Task: estimate the DFT (PBE) result for tetragonal ordered CdTe₀.₅Se₀.₅ in P-4m2.
Answer: calculated band gap 0.50 eV

Q: What does DFT (PBE) give for Sc4AlInN6 in Cmmm?
A: The calculated band gap is 0.49 eV.